Simulation summary

InGaZnO₄ quenched into the amorphous state at 3 K ps⁻¹, O atom (bonded to 2 In and 2 Zn at 1.90 to 2.21 Å), sample 7, generated by quenching, no defect introduced / HSE06 on r2SCAN geometries (remark: such values missed their lab check; a learned potential made the glass) / ¹⁷O quadrupole coupling constant (C_Q): -2.87 MHz
amorphous SiO₂ dried to 1.4 free OH per nm², with strained Si atoms exposed, tricarbonyl(trimethylenemethane)ruthenium adsorbed, 1.45 nm² supercell / ωB97M-V//r2SCAN+rVV10 (remark: not checked against measurements; one patch of a glass that a learned potential made; the slab has a lower form) / molecular ΔE_ads (negative for binding): -0.75 eV